When Hg7Se3Te4 (R3m) is calculated with HSE, the volume is 32.8 Å3/atom.